When monoclinic Ir<sub>2</sub>La<sub>4</sub>Pd (space group C2/m) is calculated with DFT (r2SCAN), the ⟨V<sub>Bader</sub>⟩(La) is 27.7 Å3, the ⟨V<sub>Bader</sub>⟩(Ir) is 32.6 Å3 and the ⟨V<sub>Bader</sub>⟩(Pd) is 30.3 Å3.
We ran DFT (r2SCAN) on Ni9IrZn2 (space group P4/mmm) and found that its ⟨V<sub>Bader</sub>⟩(Ni) is 10.8 Å3, its ⟨V<sub>Bader</sub>⟩(Ir) is 15.8 Å3 and its ⟨V<sub>Bader</sub>⟩(Zn) is 10.5 Å3.
We ran r2SCAN+rVV10 on K2YUS4 (space group P2/m) and found that its ⟨V<sub>Bader</sub>⟩(K) is 20.7 Å3, its ⟨V<sub>Bader</sub>⟩(Y) is 14.8 Å3, its ⟨V<sub>Bader</sub>⟩(U) is 21.4 Å3 and its ⟨V<sub>Bader</sub>⟩(S) is 32.8 Å3.
We ran DFT (r2SCAN) on CePtH5 (space group Imm2) and found that its ⟨V<sub>Bader</sub>⟩(Ce) is 19.8 Å3, its ⟨V<sub>Bader</sub>⟩(Pt) is 21.4 Å3 and its ⟨V<sub>Bader</sub>⟩(H) is 6.2 Å3.
We ran DFT (r2SCAN) on Ho4GaSbS9 (space group Aea2) and found that its ⟨V<sub>Bader</sub>⟩(Ho) is 15.2 Å3, its ⟨V<sub>Bader</sub>⟩(Ga) is 11.9 Å3, its ⟨V<sub>Bader</sub>⟩(Sb) is 21.5 Å3 and its ⟨V<sub>Bader</sub>⟩(S) is 25.7 Å3.
We ran DFT (r2SCAN) on monoclinic HgNa<sub>5</sub>S<sub>3</sub> (space group C2/c) and found that its ⟨V<sub>Bader</sub>⟩(Na) is 10.1 Å3, its ⟨V<sub>Bader</sub>⟩(Hg) is 34.4 Å3 and its ⟨V<sub>Bader</sub>⟩(S) is 42.3 Å3.
We ran DFT (r2SCAN) on Pd7In2Ga2 (space group P-1) and found that its ⟨V<sub>Bader</sub>⟩(Pd) is 17.3 Å3, its ⟨V<sub>Bader</sub>⟩(In) is 16.1 Å3 and its ⟨V<sub>Bader</sub>⟩(Ga) is 11.9 Å3.
We ran DFT (r2SCAN) on monoclinic C<sub>3</sub>Nb<sub>2</sub>Sb<sub>3</sub>Zr<sub>4</sub> (space group C2/c) and found that its ⟨V<sub>Bader</sub>⟩(Zr) is 13.5 Å3, its ⟨V<sub>Bader</sub>⟩(Nb) is 14.3 Å3, its ⟨V<sub>Bader</sub>⟩(C) is 14.3 Å3 and its ⟨V<sub>Bader</sub>⟩(Sb) is 27.4 Å3.
When monoclinic CsS<sub>4</sub>SrTa (space group P2<sub>1</sub>/m) is calculated with r2SCAN+rVV10, the ⟨V<sub>Bader</sub>⟩(Cs) is 39.0 Å3, the ⟨V<sub>Bader</sub>⟩(Sr) is 19.4 Å3, the ⟨V<sub>Bader</sub>⟩(Ta) is 14.2 Å3 and the ⟨V<sub>Bader</sub>⟩(S) is 35.6 Å3.
When tetragonal Si<sub>2</sub>U is calculated with DFT (r2SCAN), the ⟨V<sub>Bader</sub>⟩(U) is 20.8 Å3 and the ⟨V<sub>Bader</sub>⟩(Si) is 17.6 Å3.
We ran DFT (r2SCAN) on monoclinic CrFe<sub>2</sub>Pt<sub>8</sub> (space group C2/m) and found that its ⟨V<sub>Bader</sub>⟩(Cr) is 9.6 Å3, its ⟨V<sub>Bader</sub>⟩(Fe) is 9.6 Å3 and its ⟨V<sub>Bader</sub>⟩(Pt) is 16.7 Å3.
We ran r2SCAN+rVV10 on C9H5AsS2 (space group P21/c) and found that its ⟨V<sub>Bader</sub>⟩(C) is 11.4 Å3, its ⟨V<sub>Bader</sub>⟩(H) is 6.2 Å3, its ⟨V<sub>Bader</sub>⟩(As) is 26.9 Å3 and its ⟨V<sub>Bader</sub>⟩(S) is 25.9 Å3.